Simulation summary

cubic HfMoSi [F$\bar{4}$3m], wavelength: 633, thickness: 10; PBE, from the optical spectrum; plasma frequency of the Drude term 4.72 eV
tetragonal CaY$_2$O$_3$Te [P4$_2$/mnm]; DFT (r2SCAN); average volume per atom 19 Å^3/atom
trigonal YCuZnP$_2$ [P3m1]; r²SCAN, of the electrons alone; index of refraction (n) 3.950; birefringence δ 0.167
CaZn12 [I4/mmm]; DFT (r2SCAN); formation enthalpy -0.2 eV atom⁻¹
rhombohedral Tl$_3$InCl$_4$ [R$\bar{3}$m]; r²SCAN+rVV10; wavenumber of the lowest optical phonon at the Γ point 32 1/cm; max. Gamma-point phonon frequency (incl. LO/TO splitting) 169 1/cm; mean infrared-active phonon frequency 38 1/cm
hexagonal Ra$_2$TiSnO$_6$ [P6$_3$mc]; r²SCAN with independent particles and G0W0's gap, at long wavelengths; long-wavelength birefringence in the independent-particle approximation 0.050; static refractive index in the independent-particle approximation 2.01
orthorhombic Na$_2$MgGeO$_4$ [Pmn2$_1$]; DFT (r2SCAN); mass per unit volume 3.24 g/cm³; ΔE vs. competing phases 35 meV atom⁻¹; E$_{coh}$ per atom 4.56 eV atom⁻¹
tetragonal Ti$_2$CSb$_2$ [I4/mmm]; r²SCAN+rVV10, from the Fermi surface; mean intraband plasma frequency 3.23 eV
tetragonal Pt$_3$In$_4$ [P4/mmm]; DFT (r2SCAN); formation enthalpy -0.5 eV atom⁻¹
trigonal CdTc$_2$O$_6$S$_2$ [P$\bar{3}$m1]; r²SCAN with independent particles and HSE06's gap, where absorption reaches 1 per μm (remark: by direct transitions alone, 0.12 eV above the indirect gap); optical absorption edge taken at α = 1 μm⁻¹ 2.74 eV
orthorhombic MgAlGe [Pnma], spin polarisation off; DFT (r2SCAN); mass per unit volume 3.73 g/cm³; E$_{coh}$ per atom 3.14 eV atom⁻¹; density of states at the Fermi level 0.237 per eV per atom
rock-salt thallous bromide; r²SCAN+rVV10; magnetic moment 0.0 μ_B/atom